{"formula": "Al3NPAs", "sg": "P3m1", "xc": "PET-OMAD-S (machine-learned potential)", "C44 [GPa]": 36.17}
{"formula": "Ir2TlGe2", "sg": "P-3m1", "xc": "PET-OMat-S (machine-learned potential)", "C44 [GPa]": 31.83}
{"formula": "Sc3GaN4", "sg": "P4/mmm", "xc": "SevenNet-0 (machine-learned potential)", "C44 [GPa]": 122.9, "isotropic Poisson ratio (VRH)": 0.267, "longitudinal wave speed c_L in a polycrystal [km/s]": 8.945, "polycrystalline transverse sound velocity [km/s]": 5.046, "Debye temperature Θ_D from the average sound velocity [K]": 750.5}
{"formula": "NiGe", "sg": "Pm-3m", "xc": "DFT-LDA", "C44 [GPa]": 9.19}
{"formula": "CdMnTi2O6", "sg": "R3", "xc": "MACE-MPA-0 (machine-learned potential)", "C44 [GPa]": 41.44, "isotropic Poisson ratio (VRH)": 0.347, "longitudinal wave speed c_L in a polycrystal [km/s]": 6.874, "polycrystalline transverse sound velocity [km/s]": 3.330, "Debye temperature Θ_D from the average sound velocity [K]": 489.8}
{"formula": "Ti4VCN4", "sg": "R3m", "xc": "MACE-MPA-0 (machine-learned potential)", "C44 [GPa]": 180.8, "isotropic Poisson ratio (VRH)": 0.239, "longitudinal wave speed c_L in a polycrystal [km/s]": 9.191, "polycrystalline transverse sound velocity [km/s]": 5.384, "Debye temperature Θ_D from the average sound velocity [K]": 839.8}
{"formula": "cadmium metastannate", "sg": "R32", "xc": "SevenNet-l3i5 (machine-learned potential)", "C44 [GPa]": 42.74, "isotropic Poisson ratio (VRH)": 0.360, "longitudinal wave speed c_L in a polycrystal [km/s]": 5.336, "polycrystalline transverse sound velocity [km/s]": 2.494, "Debye temperature Θ_D from the average sound velocity [K]": 350.8, "measured": "CdSnO3 (perovskite structure, Pnma): longitudinal speed of sound = 6.33 km/s (polycrystal), transverse speed of sound = 3.38 km/s (polycrystal)"}
{"formula": "HfPtSi", "sg": "F-43m", "xc": "DFT (PBEsol)", "C44 [GPa]": 86.64}
{"formula": "PtNi6Al", "sg": "P4/mmm", "xc": "PET-OMat-S (machine-learned potential)", "C44 [GPa]": 117.8, "isotropic Poisson ratio (VRH)": 0.313, "longitudinal wave speed c_L in a polycrystal [km/s]": 5.471, "polycrystalline transverse sound velocity [km/s]": 2.853, "Debye temperature Θ_D from the average sound velocity [K]": 418.9}
{"formula": "TiTaMo2", "sg": "P4/mmm", "xc": "PET-OMAD-S (machine-learned potential)", "C44 [GPa]": 21.24, "isotropic Poisson ratio (VRH)": 0.417, "longitudinal wave speed c_L in a polycrystal [km/s]": 4.532, "polycrystalline transverse sound velocity [km/s]": 1.713, "Debye temperature Θ_D from the average sound velocity [K]": 230.4}
{"formula": "Heusler LiAg2In", "sg": "Fm-3m", "xc": "optB88-vdW", "C44 [GPa]": 34.70, "isotropic Poisson ratio (VRH)": 0.384}
{"formula": "SnCSi6", "sg": "P-42m", "xc": "DFT (PBE)", "remark": "doubtful", "C44 [GPa]": 43.21, "isotropic Poisson ratio (VRH)": 0.284, "calculated Vickers hardness (empirical relation) [GPa]": 6.890, "longitudinal wave speed c_L in a polycrystal [km/s]": 6.797, "polycrystalline transverse sound velocity [km/s]": 3.735, "Debye temperature Θ_D from the average sound velocity [K]": 464.6}
{"formula": "IrMo2Al", "sg": "P4/mmm", "xc": "PET-OMat-S (machine-learned potential)", "C44 [GPa]": 158.2, "isotropic Poisson ratio (VRH)": 0.306, "longitudinal wave speed c_L in a polycrystal [km/s]": 5.657, "polycrystalline transverse sound velocity [km/s]": 2.988, "Debye temperature Θ_D from the average sound velocity [K]": 402.1}
{"formula": "HfNbCSi", "sg": "R3m", "xc": "SevenNet-l3i5 (machine-learned potential)", "C44 [GPa]": 95.28, "isotropic Poisson ratio (VRH)": 0.294, "longitudinal wave speed c_L in a polycrystal [km/s]": 5.664, "polycrystalline transverse sound velocity [km/s]": 3.058, "Debye temperature Θ_D from the average sound velocity [K]": 413.2}
{"formula": "K2ZrWSe6", "sg": "P4/mmm", "xc": "PET-MAD-S 1.6 (machine-learned potential)", "C44 [GPa]": 20.79}
{"formula": "In3GaN3As", "sg": "P3m1", "xc": "r2SCAN meta-GGA", "remark": "doubtful: the cell is unstable against strain in DFT", "C44 [GPa]": 33.54, "isotropic Poisson ratio (VRH)": 0.322, "calculated Vickers hardness (empirical relation) [GPa]": 6.628, "longitudinal wave speed c_L in a polycrystal [km/s]": 5.098, "polycrystalline transverse sound velocity [km/s]": 2.611, "Debye temperature Θ_D from the average sound velocity [K]": 337.9}